alpha-Al2O3 (R-3c), Mg on Al's site next to Si on Al's site, in its lowest form at each charge
functional: HSE06
remark: the pair may not be bound; its two charges lie on unlike sites or axes; not checked against measurements
(0/2-) CTL above the VBM: 7.38 eV
shift per unit pressure of the (0/-2) defect level measured from the valence band edge, ET − EV: 41 meV/GPa
pressure coefficient of the (0/-2) transition level relative to the conduction band, as depth below the CBM: 10 meV/GPa

monoclinic hafnium dioxide (P2₁/c), C_O-La_Hf complex, 3-coordinate O site, mean O–Hf bond length 2.08 Å, spin-only moments 2 μB (charge +1) and 1 μB (charge 0), charge 0 in a higher-lying local minimum
functional: DD-r²SCAN
remark: it has rearranged away from the named sites; one charge is never the lowest (negative U)
(+/0) CTL above the VBM: 3.57 eV
donor ionization energy (+/0): 3.01 eV

Mg3CdTe4 (P-43m), interstitial H, an ordered alloy
functional: r²SCAN+rVV10 with HSE06 band edges
remark: a lower state may be missing; spin-orbit coupling matters here, and is left out; the host's gap may be too narrow
(+/-) CTL above the VBM: 1.39 eV
(+/-) CTL below the CBM: 1.36 eV

4H-silicon carbide, C_Si-V_Si complex, Si_h–Si_k site pair, M(q = -1) = 3 μ_B, M(q = -2) = 2 μ_B
functional: DD-r²SCAN
remark: the spin is unsure
(-/2-) CTL above the VBM: 2.55 eV
(-/2-) CTL below the CBM: 0.95 eV